We ran DFT-r2SCAN on Li2Ba2CeO5 (space group C2/m) and found that its pressure coefficient of the band gap dE_g/dP is -13.6 meV/GPa, its calculated change in band gap per unit volumetric strain is 1.08 eV, its calculated direct-gap volume deformation potential a_V is -0.62 eV and its bulk modulus is 79.6 GPa.